* α-cristobalite SiO2(101) with 4.9 single silanols per nm², band of the Hf-O stretch of OH bonded to Hf and Zr (one mode per cell) at the reacting site after the step Hf-O-H* + Zr(NMe2)4 → Hf-O-Zr(NMe2)3* + HNMe2 (earlier: HfCl4 binds at O-H and loses Cl as HCl, then H2O replaces the grafted group's Cl with OH, releasing HCl (three times)), 1.6 nm² cell: r2SCAN+rVV10 (remark: such values missed their lab check in r2SCAN+rVV10; the product may have lower forms; less sure, as it couples to atoms that were held) harmonic vibrational wavenumber ν̃ 587 1/cm, harmonic frequency of the deuterated isotopologue (D replacing H) 576 1/cm
* amorphous Si3N4 with 4.3 NH2/nm² and 4.3 NH/nm², band of the Si-N stretch of NH bonded to Hf and two Si (one mode per cell) at the reacting site after the step N-H* + Hf(NMe2)4 → N-Hf(NMe2)3* + HNMe2, supercell cross-section 1.2 nm²: rev-vdW-DF2 (remark: such values missed their lab check in r2SCAN+rVV10; one small patch, and a learned potential made the glass; the product may have lower forms) harmonic vibrational wavenumber ν̃ 768 1/cm